a 4-atom Al cluster on θ-TaN(0001), with a full layer of NH in the places of the next N (lowest flat-lying form) was studied in PBEsol (remark: an idealized termination), where its sum of the Bader charges of the cluster atoms equals 5.22 e and its total Hirshfeld spin moment of the cluster equals 0.0 μB.